| Formula | Case | Theory | Remark | Result |
|---|---|---|---|---|
| Cl-terminated Si<sub>0.5</sub>Ge<sub>0.5</sub>(100)-(2×1) (one Cl per dimer atom) | one impact of a neutral 25 eV Ar atom, incident along the normal, aimed at a point 0.1 Å from the highest Si atom, on a line that passes 0.64 Å from Cl 1.9 Å above the top and 0.10 Å from Si at the top, slab at 0 K, at the moment of the greatest force on the projectile | PBEsol on r²SCAN geometries | not checked against measurements; one trajectory, not a mean | potential energy (relative to the slab at rest and the projectile far away) 10.84 eV |
| α-cristobalite SiO2(101) with 4.9 single silanols per nm² | band of the rock of CH3 bonded to C (the lower in wavenumber of 2 such; 4 modes per cell) at the reacting site after the step O-H* + Ru(EtCp)(dmpd) → O-Ru(dmpd)* + EtCpH (dmpd = 2,4-dimethylpentadienyl), 1.6 nm² cell | r²SCAN+rVV10 | such values missed their lab check in r2SCAN+rVV10; the product may have lower forms | harmonic wavenumber (intensity-weighted mean) 1040 cm-1; harmonic wavenumber with D in place of H 851 cm-1 |
| α-quartz germanium dioxide | Al<sub>Ge</sub>–Y<sub>Ge</sub>, charge -1, spin 1/2, about C1 symmetry, nucleus: Al with 4 O at 1.72 to 1.81 Å, part of the defect, 1.81 Å from the atom with the most spin | DD-PBE0 on HSE06 geometries | the isotropic part lacks core polarization | isotropic ²⁷Al hyperfine coupling a -28.3 MHz; axial ²⁷Al hyperfine coupling b (A∥ = a + 2b) 1.34 MHz |
| single Y atom on suspended single-layer InSe with one V_Se in the top face | - | RPBE on r²SCAN+rVV10 geometries | the same calculation in r2SCAN+rVV10 missed its lab check; a lower state that displaces an atom of the sheet isn't counted | binding energy (at its deepest site, against the free atom, positive if bound) 3.30 eV; energy relative to an adatom on the pristine sheet (at its deepest site) -0.27 eV |
| gaseous Ni(OH)(iPr-amd) | name: (N,N'-diisopropylacetamidinato)(hydroxo)nickel | ωB97M-V//ωB97X-D3(BJ) | - | Ni 3d share of the extra electron's orbital in the relaxed anion 83 %; Ni 4s share of the extra electron's orbital in the relaxed anion 12 %; root-mean-square radius of the extra electron's orbital in the relaxed anion 1.1 Å |
| Al<sub>2</sub>O<sub>3</sub>(0001) (α phase, bare surface) | band of the antisymmetric Si-C stretch of CH3 bonded to Si (mixed with the rock of CH3 bonded to Si; one mode per cell) at the reacting site after the step SiMe3Cl → SiMe3* + Cl*, 1.4 nm² cell | rev-vdW-DF2 | not checked against measurements; other bonds also changed, which the equation doesn't show; the product may have lower forms | infrared intensity (per cell, field normal to the surface) 0.4 km/mol |
| one additional C atom incorporated in an amorphous TaN matrix | mean over cells, no tunneling | RPBE + harmonic transition-state theory on rescaled r²SCAN geometries and vibrations | not checked against measurements; a most stable site has a host atom moved to another place, and a lower one may have been missed; an unconverged hop may be higher; leaves out a cell with no converged saddle; for H in metallic glasses such barriers are mostly above the measured ones; a learned potential made the glass; may be off by several orders of magnitude | log10 of the diffusivity in m²/s (25 °C) -73.5; log10 of the diffusivity in m²/s (100 °C) -60.0; log10 of the diffusivity in m²/s (400 °C) -36.1 |
| m-hafnium oxide | Sc<sub>Hf</sub>–Va<sub>O</sub>, charge 0, spin 1/2, on the O site with 3 Hf at a mean 2.08 Å, about C1 symmetry, nucleus: O with 3 Hf at 2.04 to 2.16 Å, 3.73 Å from the atom with the most spin | HSE06 hybrid DFT | - | net p spin on the atom (in its PAW sphere) 0.005 electrons |
| gas-phase dissociative electron attachment e⁻ + Ge(OH)(iPr-amd) → Ge(iPr-amd) + OH⁻ | iPr-amd: N,N'-diisopropylacetamidinato | ωB97M-V//ωB97X-D3(BJ) | not checked against measurements | thermochemical threshold energy at 0 K 2.45 eV |
| substitutional Cu_Si at the coincidence boundary between B20 CoSi (001) and TaN (0001) in the WC structure with Ta termination | substituting on the most compressed Si site, one solute atom per 1.54 nm², matched at 8:21 surface cells, rotated by 0°, TaN strained by -0.5% and -1.5% | r2SCAN meta-GGA | not checked against measurements; an idealized interface, with no sites tried inside the TaN; r2SCAN probably overstates its magnetism; the host has moments that may be an artifact; the interface was relaxed in a higher electronic state | segregation energy from a substitutional site in bulk CoSi (negative if bound) -0.02 eV |
| periclase (magnesium oxide) | Ga<sub>Mg</sub>–Li<sub>Mg</sub>, charge 0, atom: O with 1 Ga at 1.99 Å, 4 Mg at 2.06 to 2.17 Å and 1 Li at 2.19 Å, 2.0 Å from the defect | r2SCAN meta-GGA | - | Bader charge of O (ground state) -1.57 e; change in the Bader charge of O (from the perfect crystal) 0.10 e |
| diffusion of the pair of substitutional S and a vacancy on Si sites in bulk fluorite CoSi2 | - | r2SCAN meta-GGA | not checked against measurements | migration barrier 2.08 eV |
| layered hexagonal (held flat) Zn0.67Mg0.33O with In on 4.17% of the cation sites and compensating vacancies on 2.08% of the cation sites | stress-free, one quasi-random Zn29Mg16In2O48 cell | DFT (PBEsol) | not checked against measurements | lattice constant a 3.463 Å; lattice constant c 4.366 Å |
| perovskite SrTiO3 with 4 Nd for Sr and 4 Al for Ti in 8 formula units | one quasi-random cell, stress-free, space group Cc, pseudocubic axes a ≤ b ≤ c | DFT (PBEsol) | not checked against measurements; omits the quantum motion that keeps real SrTiO3 non-polar; includes local shifts around the defects | mean polar displacement of Ti along a 0.009 Å; mean polar displacement of Ti along b 0.009 Å; mean polar displacement of Ti along c 0.009 Å; ionic polarization from formal charges 1.2 μC/cm² |
| the gas-phase protolysis MoBr4 + H2O2 → Mo(OOH)Br3 + HBr | - | PBE0-D3(BJ)//ωB97X-D3(BJ) | the same calculation in ωB97M-V missed its lab check on activation energies; the saddle lies below the separated products | activation enthalpy at 298 K (from separated reactants, triplet path) 10.6 kJ/mol |
| Ge atom dissolved interstitially in amorphous Ta<sub>2</sub>O<sub>5</sub> | mean over cells' lowest sites | r2SCAN meta-GGA | not checked against measurements; a learned potential made the glass | transition level above valence band (+2/0) 3.25 eV |